At the HSE06 hybrid DFT level, Zn substituting for Au (next to 5 Au and 6 Cu) in Au6Cu5 [Immm] (1 in 18) shows a density of electronic states g(E) within roughly 0.4 eV on either side of the Fermi level of 0.227 states/eV per atom.